| Formula | Space group | Case | Method | Remark | Formation energy with Fermi level in mid gap [eV] |
|---|---|---|---|---|---|
| Sr3In2P4 | Pnnm | Sr vacancy, site 4g at 0.29 0.2 0, in the growth that favours it most | r²SCAN+rVV10 with HSE06 band edges | further charges may be stable | 1.95 |